First-principles data

| formula | system | functional | remark | Cl–Mo bond length [Å] | r(Cl_ads–Au_surf) [Å] | vertical offset Δz from the highest non-H atom of the pre-adsorption surface [Å] |
|---|---|---|---|---|---|---|
| pristine Au(111) | Cl atom (in Cl4Mo; bonded to Mo, and to Au of the surface; one of 2 alike) of the adsorbed product of the step MoCl5 → MoCl4* + Cl*, coverage 0.86 per nm² | r²SCAN+rVV10 | the real surface's full reconstruction is left out; the product may have lower forms | 2.43 | 2.58 | 2.5 |